Computed values

Experimentally, FeP4 (monoclinic, P21/c) has a band gap of 0.32 eV (300 K, thermal gap, twice the resistivity activation energy, resistivity vs temperature). r2SCAN with spin-orbit coupling gives high-pressure orthorhombic FeP4 an energy gap from the r2SCAN meta-GGA with spin-orbit interaction of 1.08 eV.